Computed values

the Ti-Nb-Al compound TiNbAl<sub>6</sub> (P4/mmm, no. 123) was studied in vdW-DF (remark: doubtful: it includes the strain energy of another functional's geometry), where its enthalpy of mixing ΔH<sub>mix</sub> from the Pm-3m end members TiAl<sub>3</sub> and NbAl<sub>3</sub> equals -1.836 meV per atom.